When the Vac_O-F_O complex in θ-Al₂O₃ (charge 0, spin 1/2, on the O site with 3 Al at a mean 1.83 Å and the O site with 3 Al at a mean 1.79 Å, about C1 symmetry, nucleus: O with 3 Al at 1.75 to 1.89 Å, 3.09 Å from the atom with the most spin) is calculated with PBEsol on HSE06 geometries, the ¹⁷O A_iso is -41.0 MHz, the ¹⁷O anisotropic hfi parameter (A∥ − a)/2 is -4.05 MHz, the ¹⁷O quadrupole coupling constant is 2.51 MHz and the Voronoi atomic spin population ρ is 0.036 electrons. We ran HSE06 on Sc on Hf's site next to Ta on Hf's site in HfO2 (Pca21) (charge -1, spin 1/2, about C1 symmetry, nucleus: O with 1 Ta at 2.13 Å and 3 Hf at 2.13 to 2.24 Å, 2.13 Å from the atom with the most spin) (remark: the electron may be partly the host's own) and found that its ¹⁷O A_iso is 1.22 MHz, its ¹⁷O anisotropic hfi parameter (A∥ − a)/2 is -3.62 MHz, its ¹⁷O quadrupole coupling constant is 0.93 MHz, its EFG asymmetry parameter η is 0.74, its Voronoi atomic spin population ρ is 0.040 electrons and its l = 1 component of the spin population in the atom's PAW sphere is 0.007 electrons. We ran PBEsol on HSE06 geometries on the Ta_Zr-Cl_O complex in monoclinic ZrO₂ (charge -1, spin 1/2, on the O site with 3 Zr at a mean 2.09 Å, about C1 symmetry, nucleus: O with 3 Zr at 2.04 to 2.15 Å, 3.44 Å from the atom with the most spin) (remark: this charge is never the stable one) and found that its ¹⁷O A_iso is -2.73 MHz, its ¹⁷O anisotropic hfi parameter (A∥ − a)/2 is -1.64 MHz and its Voronoi atomic spin population ρ is 0.022 electrons.